Relaxed structures from a DFT study of Rh on Ti's site in TiO2 (P42/mnm)

They can include metastable forms, forms that only their symmetry keeps from distorting, and reference structures, such as a clean host or a free molecule. Many lattices were held, and may come from another functional. Learned potentials proposed many of the starting structures, and made any amorphous part.

A supercell with the defect (96 O, 1 Rh and 47 Ti atoms, charge +1, net moment 2 μB), relaxed in HSE06:
144
Lattice="0 9.1924 8.8595 9.1924 0 -8.8595 0 9.1924 -8.8595" pbc="T T T"
O 7.781 7.785 -14.763
Ti 9.151 9.15 -14.728
O 8.296 5.492 -13.289
O 5.495 8.295 -13.283
O 8.295 10.085 -13.278
Ti 6.921 6.923 -13.241
O 7.792 7.789 -11.808
Ti 4.638 9.144 -11.8
O 5.998 10.601 -11.813
O 7.786 12.391 -11.809
O 8.3 5.495 -10.333
Ti 6.948 6.866 -10.313
O 5.489 8.305 -10.336
O 3.694 10.086 -10.332
O 8.303 10.091 -10.334
Ti 6.923 11.554 -10.346
O 5.484 12.894 -10.333
O 8.297 14.698 -10.329
O 7.787 3.19 -8.858
Ti 4.618 4.613 -8.859
O 6 6.003 -8.859
O 3.189 7.788 -8.858
O 7.786 7.789 -8.859
Ti 4.609 9.255 -8.869
O 5.997 10.6 -8.856
O 7.789 12.393 -8.861
Ti 4.506 13.69 -8.858
Ti 9.169 13.823 -8.875
O 8.299 0.899 -7.362
Ti 6.872 2.297 -7.396
O 5.489 3.706 -7.383
O 3.703 5.49 -7.384
O 8.303 5.488 -7.383
Ti 2.287 6.852 -7.393
Ti 6.867 6.961 -7.402
O 0.895 8.3 -7.361
O 5.491 8.299 -7.382
O 3.689 10.085 -7.384
O 8.301 10.09 -7.385
Ti 6.878 11.471 -7.375
O 5.482 12.892 -7.385
O 8.292 14.698 -7.387
Ti 2.231 11.45 -7.349
Ti 6.793 16.004 -7.312
O 6.005 1.402 -5.905
O 3.188 3.192 -5.905
O 7.788 3.192 -5.905
Ti 4.627 4.626 -5.896
Ti 9.118 4.568 -5.917
O 1.4 6.007 -5.906
O 5.999 6.002 -5.907
O 3.189 7.79 -5.906
O 7.789 7.791 -5.911
Ti 4.518 9.149 -5.898
O 1.398 10.593 -5.902
O 6.002 10.603 -5.91
O 3.182 12.376 -5.913
O 7.787 12.391 -5.912
Ti 4.556 13.724 -5.896
Ti 9.132 13.769 -5.89
O 5.99 15.186 -5.898
Ti 6.954 6.889 -4.474
Ti 6.852 2.263 -4.425
O 5.481 3.699 -4.429
O 3.698 5.483 -4.427
O 8.295 5.495 -4.438
Ti 2.246 6.869 -4.42
O 0.891 8.296 -4.422
O 5.489 8.299 -4.432
O 3.7 10.086 -4.428
O 8.296 10.086 -4.438
Ti 6.863 11.448 -4.43
Ti 2.3 11.485 -4.403
O 0.896 12.892 -4.425
O 5.483 12.891 -4.433
O 3.699 14.675 -4.431
Ti 0.041 4.563 -2.96
Ti 4.531 4.556 -2.959
O 1.406 5.999 -2.953
O 5.995 5.992 -2.962
O 7.785 7.783 -2.958
Ti 4.653 9.177 -2.966
Ti 9.144 9.155 -2.99
O 6.005 10.593 -2.957
O 3.193 12.382 -2.955
O 7.79 12.386 -2.954
Ti 4.613 13.823 -2.957
O 1.401 15.198 -2.959
O 6.003 15.192 -2.952
O 3.193 16.983 -2.954
O 3.184 3.183 -2.948
O 3.197 7.787 -2.95
Ti 0.014 9.232 -2.922
O 1.407 10.597 -2.949
Ti 0.064 13.76 -2.946
Ti 2.248 2.237 -1.509
O 0.894 3.693 -1.477
O 3.701 5.485 -1.475
Ti 6.804 6.8 -1.544
Ti 2.358 6.944 -1.478
O 0.898 8.305 -1.474
O 5.507 8.297 -1.476
O 3.709 10.095 -1.474
O 8.302 10.094 -1.499
Ti 2.368 11.473 -1.468
Ti 6.935 11.559 -1.465
O 0.895 12.908 -1.476
O 5.492 12.9 -1.475
O 3.707 14.684 -1.477
Ti 2.352 16.13 -1.457
O 0.899 17.494 -1.497
O 1.365 1.368 -0.001
O 3.174 3.176 0
Ti 0.048 4.651 0.015
O 1.408 5.999 0.002
O 6.031 6.033 -0.001
O 3.199 7.79 -0.003
O 7.863 7.866 -0.002
Rh 9.148 9.149 0.001
Ti 0.046 9.227 0.001
Ti 4.619 9.216 0.016
O 1.409 10.603 -0.001
O 6.009 10.595 0
O 3.196 12.391 0
O 1.401 15.204 0.001
O 0.891 3.693 1.474
O 3.699 5.485 1.473
Ti 2.317 6.865 1.494
O 0.897 8.305 1.474
O 5.502 8.296 1.47
O 3.714 10.085 1.475
Ti 2.273 11.576 1.474
O 0.898 12.902 1.476
O 3.199 7.787 2.949
Ti 0.04 9.214 2.926
Ti 4.543 9.187 2.941
O 1.404 10.599 2.949
O 1.412 6.002 2.951
Ti 2.26 6.859 4.434
O 0.893 8.297 4.419
O 3.699 10.089 4.422
Ti 2.331 11.457 4.406
O 0.89 12.896 4.427
O 1.402 10.591 5.901
